Simulation summary

| formula | system | functional | remark | result |
|---|---|---|---|---|
| interfacial F in the W(110)/N-TiN(111) coincidence interface (N-terminated TiN) | A = 0.99 nm² per solute, coincidence lattice of 14:13 surface meshes, azimuthal rotation 0.8°, TiN strained by 0.8% and -2.2% | r2SCAN | this method missed its lab check; an idealized interface, with no sites tried inside the TiN | effect of solute on work of separation, per solute atom, Rice-Wang (positive = cohesion-enhancing, negative = embrittling), TiN-side fracture surface carrying the solute -2.33 eV; W<sub>sep</sub>(segregated) − W<sub>sep</sub>(clean) per unit area, solute on the TiN fracture surface -0.38 J m-2 |
| Si | substitutional palladium impurity, net magnetization 0 μB (q = +2), 1 μB (q = +1) | HSE06 | - | configuration-coordinate difference ΔQ between the q = +2 and q = +1 equilibrium geometries 2.26 amu^½ Å; ΔR<sub>max</sub> between charge states +2 and +1 0.14 angstrom |
| amorphous oxide of In and Ga in the atomic ratio 2:1 | O atom (bonded to 3 Ga; 2.59 Å from the defect) at interstitial H (charge -1; as a hydroxyl; nearest metals Ga at 2.3 Å, In at 2.6 Å, Ga at 2.7 Å, In at 3.0 Å and Ga at 3.5 Å) | r2SCAN | such values missed their lab check; a learned potential made the glass; it may ionize in a larger cell; metals trap two of the electrons, and in HSE06 such forms are almost never as stable as charge +1; includes a lasting rearrangement of the glass | ¹⁷O quadrupolar coupling constant C_Q 4.48 MHz; asymmetry parameter of the nuclear quadrupole interaction 0.25 |
| hydroxylated monoclinic HfO2(-111), with 2.3 terminal OH and 2.3 bridging OH per nm² | band of the Hf-Cl stretch of Cl bonded to Hf (one mode per cell) at the reacting site after the step O-H* + O-HfCl3* → (O)2HfCl2* + HCl (earlier: HfCl4 binds at O-H and loses Cl as HCl), 1.3 nm² cell | PBEsol | the product may have lower forms | ⟨d⟩ of the stretching bonds 2.343 angstrom |
| gas-phase reaction WCl5 + SiF(OH)(OSiH3)2 → W(OSiF(OSiH3)2)Cl4 + HCl | second reactant: a molecular model of a silanol beside a fluoride; surface modeled: silica | ωB97M-V//ωB97X-D3(BJ) | not checked against measurements; strong spin-orbit coupling is left out | activation enthalpy at 298 K relative to the separated reactants on the doublet surface -13.2 kJ mol⁻¹ |
| OH/NH-terminated β-Si<sub>3</sub>N<sub>4</sub>(0001) (6.0 and 6.0 nm⁻², respectively) | ordered monolayer of the silanetriol C11H26O3Si (O-H* + R-Si(OH)3 → O-Si(OH)2R* + H2O, R = undecyl), Γ = 4 molecules nm⁻², 2/cell | rev-vdW-DF2 | the silanes aren't cross-linked | number of gauche defects in the tails 0 per cell; mean molecule–substrate bond count 1 per molecule; avg. bond length, adsorbate Si to substrate O 1.65 angstrom |
| B20 RhSn | at the r2SCAN equilibrium geometry | LAK | - | average Fermi velocity 3.33 ×10⁵ m/s |
| interstitial H near the interface of amorphous HfO2 on amorphous SiO2 | 5.5 Å into the amorphous HfO2 from interface 2, bonded to 1 O at charge +2, bonded to 3 Hf at charge -1 | HSE06 | one site in one model; the H stays a proton, with its electrons on the stack's own atoms; a charge may be bound only by the small cell; this method missed its lab check | spacing of the (q/q−1) and (q+1/q) charge transition levels, U_eff = ε(q/q−1) − ε(q+1/q), at q = +1 5.48 eV |